First-principles data

| compound | system | method | remark | Cu 2p3/2 binding energy (referenced to the Fermi level, calibrated to one measured line) [eV] | copper 2p3/2 core-electron binding energy shift (ΔCEBE) from the same level in the substrate [eV] |
|---|---|---|---|---|---|
| clean Cu(111) | surface Cu atom (bonded to 9 Cu, and to Br of the adsorbate; level with the adsorbate-free surface's top heavy atom; one of 3 alike) beside reacted BrF3 (split into Br (on Cu) and 3 × F (on Cu)), surface coverage 1.14 nm⁻² | PBEsol ΔSCF on r²SCAN+rVV10 geometries | its lab check passed, but had no case like this; other products may be lower | 932.64 | -0.17 |